Simulation summary

| crystal | symmetry | system | functional | remark | substitutional energy [eV] |
|---|---|---|---|---|---|
| WC-type MoP | - | Zn substitutional on Mo, substituted fraction x = 1/27 | HSE06 | - | 3.20 |
| ScOsGe | P-62m | As substituting for Ge (next to 6 Os and 3 Sc), 1 in 9 | MS-PBEl | doubtful: it includes the strain energy of another functional's geometry | 0.12 |
| CdZn3Si2O8 | Imm2 | Sn substituting for Si, 1 in 4 | HSE06 | doubtful: it includes the strain energy of another functional's geometry | 3.21 |
| B3P2Sb | P3m1 | Si substituting for P (site 4 of 4), 1 in 16 | LDA | doubtful: it includes the strain energy of another functional's geometry | 0.83 |
| monoclinic In₂Al₅As₅Sb₂ | Cm | Ga substitutional on In (site 2 of 2), substituted fraction x = 1/6 | rev-vdW-DF2 | doubtful: it includes the strain energy of another functional's geometry | -0.25 |
| monoclinic LiNb₃O₈ | Cm | Pb substitutional on Li, substituted fraction x = 1/4 | MS1 | doubtful: it includes the strain energy of another functional's geometry | 3.53 |
| tetragonal La₅InTe₄ | I4/m | S substitutional on Te, substituted fraction x = 1/16 | HSE06 | doubtful: it includes the strain energy of another functional's geometry | -0.60 |
| monoclinic Cu₂CdSiS₂Se₂ | C2 | Zn substitutional on Cd, substituted fraction x = 1/4 | PBEsol+D3 | doubtful: it includes the strain energy of another functional's geometry | 0.06 |
| cubic Ru | Fm3̄m | substitutional Pd, substituted fraction x = 1/27 | r2SCAN+rVV10 | - | 0.23 |
| SiGe | C2 | Sn substituting for Ge (site 2 of 3), 1 in 15 | MACE-MPA-0 (machine-learned potential) | - | 0.40 |
| orthorhombic W₃Mo₃Al₂ | Pmm2 | vanadium substitutional on W (site 1 of 2), substituted fraction x = 1/12 | MACE-MPA-0 (machine-learned potential) | - | -0.18 |
| rhombohedral Ni₂AuSn₄ | R3̄m | Cd substitutional on Au, substituted fraction x = 1/4 | r2SCAN+SOC | doubtful: it includes the strain energy of another functional's geometry | 0.65 |
| L12 NbRu₃ | - | Ag substitutional on Nb, substituted fraction x = 1/8 | r2SCAN-L | doubtful: it includes the strain energy of another functional's geometry | 3.10 |
| monoclinic MnZn₂O₃ | Cc | F substitutional on O (site 1 of 3), substituted fraction x = 1/18 | r2SCAN | - | 0.19 |
| cubic NbO | Pm3̄m | Al substitutional on Nb, substituted fraction x = 1/12 | HSE06 | - | 0.89 |
| CaZn | P63/mmc | Mg substituting for Zn (site 2 of 2), 1 in 16 | r2SCAN | - | 0.85 |
| 2H-YCuO2 | P63/mmc | Pb substituting for Cu, 1 in 8 | PET-OMat-S (machine-learned potential) | - | 1.35 |
| tetragonal SrHfO₃ | - | Br substitutional on O (6-fold site), substituted fraction x = 1/18 | SevenNet-0 (machine-learned potential) | - | 5.75 |
| zeta′-Au₅Sn | - | Hf substitutional on Au (next to 10 Au and 2 Sn), substituted fraction x = 1/20 | PET-OMAD-S (machine-learned potential) | - | -1.48 |
| A15 Nb₃Ir | - | Co substitutional on Nb, substituted fraction x = 1/24 | r2SCAN | - | 1.39 |
| rhombohedral Cs₄SSe | R3̄m | Cl substitutional on S, substituted fraction x = 1/4 | r2SCAN | doubtful | 0.01 |
| Fe2Pd9Bi | P4/mmm | Au substituting for Pd (site 2 of 4), 1 in 18 | PBEsol | - | 0.07 |
| HP-clinoenstatite MgSiO₃ | - | Ge substitutional on Si, substituted fraction x = 1/12 | LDA | doubtful: it includes the strain energy of another functional's geometry | 3.74 |
| trigonal TaMoSSe₃ | P3m1 | Sb substitutional on S (next to 3 Mo), substituted fraction x = 1/6 | r2SCAN | doubtful: it includes the strain energy of another functional's geometry | 2.19 |
| triclinic TaW | P1̄ | Mo substitutional on Ta (site 3 of 4), substituted fraction x = 1/16 | AM05 | doubtful: it includes the strain energy of another functional's geometry | -0.39 |
| orthorhombic Cd₄Se₃Te | Amm2 | S substitutional on Te, substituted fraction x = 1/4 | PET-OMAD-S+D3(BJ) (machine-learned potential) | - | -0.92 |
| trigonal BaMgZn₂Al₂ | P3̄m1 | In substitutional on Zn, substituted fraction x = 1/8 | AM05 | doubtful: it includes the strain energy of another functional's geometry | 0.04 |
| tetragonal Cs₂PtF₄Cl₂ | I4/mmm | Rb substitutional on Cs, substituted fraction x = 1/8 | PBEsol | - | 0.17 |
| monoclinic TiVS₃ | P2₁/m | Se substitutional on S (4-fold site), substituted fraction x = 1/18 | PBEsol | doubtful: it relaxed to a cell whose proportions differ from the given one's by over 8% | 0.59 |
| rhombohedral K₂HgGeI₆ | R3 | Bi substitutional on Hg, substituted fraction x = 1/4 | PET-OMat-S (machine-learned potential) | - | 0.03 |
| tetragonal SrAcFeO₄ | I4mm | Sn substitutional on Fe, substituted fraction x = 1/5 | r2SCAN | - | 0.36 |
| Mg2Si | Pnma | Pb substituting for Mg (12-fold site), 1 in 16 | rev-vdW-DF2 | doubtful: it includes the strain energy of another functional's geometry | 1.35 |